With r2SCAN, we obtain for an H at an O vacancy site in amorphous In Ga oxide with In and Ga in the atomic ratio 1:1 (H attached to In (1.82 Å) and a second In (2.10 Å), 2.61 Å from the closest O, charge state q = +1) (remark: a learned potential made the glass; this method's wavenumbers just missed their lab check) a harmonic ν_max of H of 1477 cm^-1 and a Bader atomic charge of H of -0.45 e.
Calculations on an isolated system of one neutral oxygen atom and one neutral argon atom (lowest electronic state found, unrestricted calculation) with scalar-relativistic r²SCAN yield a total spin squared ⟨S²⟩ at an interatomic distance of 0.1 Å of 2.00, a total spin squared ⟨S²⟩ at an interatomic distance of 0.125 Å of 2.00, a total spin squared ⟨S²⟩ at an interatomic distance of 0.15 Å of 2.00, a total spin squared ⟨S²⟩ at an interatomic distance of 0.2 Å of 2.00, a total spin squared ⟨S²⟩ at an interatomic distance of 0.25 Å of 2.00 and a total spin squared ⟨S²⟩ at an interatomic distance of 0.3 Å of 2.00.
With HSE06 ΔSCF on r²SCAN+rVV10 geometries, we obtain for an O atom (in ClMoO2; bonded to Mo, and to Hf of the surface; O-Mo 1.72 Å, O-surface Hf 2.29 Å) of the adsorbed product of the step MoO2Cl2 → MoO2Cl* + Cl* on clean monoclinic HfO2(-111) surface (surface coverage 0.76 nm⁻²) (remark: its lab check passed, but had no case like this; the product may have lower forms) an O 1s BE (vs. E_vac of the adsorbate-free surface, one-point calibration to experiment) of 537.05 eV and an O 1s chemical shift referenced to the substrate's own O 1s line of 1.57 eV.
Calculations on an isolated system of one neutral scandium atom and one neutral barium atom (lowest electronic state found, unrestricted calculation) with scalar-relativistic r²SCAN yield a total spin squared ⟨S²⟩ at an interatomic distance of 1.2 Å of 8.76, a total spin squared ⟨S²⟩ at an interatomic distance of 1.3 Å of 8.76, a total spin squared ⟨S²⟩ at an interatomic distance of 1.4 Å of 8.76, a total spin squared ⟨S²⟩ at an interatomic distance of 1.5 Å of 3.76, a total spin squared ⟨S²⟩ at an interatomic distance of 1.6 Å of 3.76 and a total spin squared ⟨S²⟩ at an interatomic distance of 1.8 Å of 3.76.
With r²SCAN with semicore states, we obtain for a Ga atom (bonded to 5 O at 1.85 to 2.13 Å) in amorphous InGaZnO4 cooled from the melt at 3 K/ps (pristine, quenched model 5) (remark: such values missed their lab check; a learned potential made the glass) a ⁷¹Ga quadrupolar coupling constant C_Q of 27.8 MHz.
Calculations on gaseous WF5(NHMe) (name: pentafluoro(methylamido)tungsten) with ωB97X-D3(BJ) yield a vibrational zero-point energy of 1.830 eV.
With r2SCAN, we obtain for Fd-3m Ge_(1−x)P_x with x = 1.56% (6.8×10²⁰ substitutional P atoms per cm³) (periodic charge-neutral doping, pristine r2SCAN lattice constants, SOC not included, using the L-valley conduction band edge) (remark: not checked against measurements; the band edge that is followed isn't the host's outermost in this method) a computed undoped host band gap of 0.448 eV.
With dielectric-dependent range-separated hybrid r²SCAN, we obtain for free-standing monolayer WS2 (2H) under 2% biaxial compression a computed forbidden energy gap of 3.12 eV.